crystal & space group & method & result \\
\hline
BaAgAmS3 & C2/m, #12 & HSE & calculated band-gap energy 1.22 eV \\
RbPaPo3 & P63/mmc, #194 & r2SCAN+rVV10 & 6p-projected electron count per Po site in the occupied bands 4.3; EF-referenced center of mass of the occupied Po 6p partial DOS -2.22 eV \\
Ba2FeO3Br & P4/nmm, #129 & r2SCAN+U+rVV10 & ratio of bulk to shear moduli (K/G) 1.68; longitudinal sound velocity 4.25 km s⁻¹; transverse wave speed cT 2.45 km s⁻¹; average acoustic velocity 2.72 km s⁻¹; θD 306 K; minimum lattice thermal conductivity 0.73 W/mK \\
MgMn4GaC2 & P-6m2, #187 & r²SCAN & 450 nm reflectance 48 %; 550 nm reflectance 50 %; 633 nm reflectance 49 %; 650 nm reflectance 49 % \\
Sc6CuSn2 & P-62m & r²SCAN & E_f -0.49 eV/atom \\
AgAu2 & Cmcm, #63 & r²SCAN & C_abs/V of a small sphere in water (400–700 nm) 37 μm²/μm³; C_abs/V of a small sphere in water (700–1350 nm) 0.83 μm²/μm³ \\
MgAs2Se4 & R-3m & r2SCAN+rVV10 & linear pressure coefficient of Eg -67.3 meV/GPa; calculated bandgap volume deformation potential αV 2.50 eV; calculated change in the smallest direct energy gap per unit volumetric strain 4.91 eV; modulus of hydrostatic compression 37.1 GPa \\
SrMnGe & P4/nmm, #129 & r²SCAN & stiffness coefficient c11 111 GPa; stiffness coefficient c12 8.3 GPa; stiffness coefficient c13 30.9 GPa; stiffness coefficient c33 63.5 GPa; stiffness coefficient c44 37.1 GPa; stiffness coefficient c66 41.5 GPa \\
Sc5Ir6Zn & Immm, #71 & r²SCAN & C_abs/V of a small sphere in water (400–700 nm) 21 μm²/μm³; C_abs/V of a small sphere in water (700–1350 nm) 4.4 μm²/μm³ \\
BiMg2O2(PO4) & Pnma, #62 & r²SCAN & linear pressure coefficient of Eg 20.3 meV/GPa; calculated bandgap volume deformation potential αV -1.93 eV; calculated change in the smallest direct energy gap per unit volumetric strain -1.96 eV; modulus of hydrostatic compression 94.7 GPa \\
BiNiSe & P3m1, #156 & r2SCAN+rVV10 & absorptive part of the interband relative permittivity at 0.5 eV 31; absorptive part of the interband relative permittivity at 0.75 eV 29; absorptive part of the interband relative permittivity at 1 eV 33; absorptive part of the interband relative permittivity at 1.25 eV 28; absorptive part of the interband relative permittivity at 1.5 eV 22; absorptive part of the interband relative permittivity at 2 eV 24 \\
MnTiWO6 & P-31c & r2SCAN+U & ratio of bulk to shear moduli (K/G) 2.05; longitudinal sound velocity 5.96 km s⁻¹; transverse wave speed cT 3.24 km s⁻¹; average acoustic velocity 3.61 km s⁻¹; θD 478 K; minimum lattice thermal conductivity 1.4 W/mK \\
Sc2Rh2Zn & Immm, #71 & r²SCAN & Vzz(Zn) 9.86 ×10²¹ V/m²; zinc electric field gradient (EFG) asymmetry parameter 0.49; Zn quadrupolar coupling constant CQ (absolute value) 29.1 MHz; highest nuclear quadrupole resonance frequency of zinc 8.37 MHz \\
CsPdAlF6 & Pnma, #62 & r²SCAN & volume 15.4 Å^3/atom \\
Rb2TlCuF6 & Fm-3m & HSE & maximum absolute local magnetic moment on Cu (atomic-sphere integration) 0.82 Bohr magnetons; maximum absolute local magnetic moment on Tl (atomic-sphere integration) 0.19 Bohr magnetons \\
ZnNi2TeO6 & Pnnm, #58 & r2SCAN+U & stiffness coefficient c11 297 GPa; stiffness coefficient c12 134 GPa; stiffness coefficient c13 111 GPa; stiffness coefficient c22 326 GPa; stiffness coefficient c23 104 GPa; stiffness coefficient c33 226 GPa \\